Simulation summary

Formula & Symmetry & Functional & Magnetization M [μB per atom] \\
\hline
FePtPd2 & Fm-3m & DFT-r2SCAN & 1.04 \\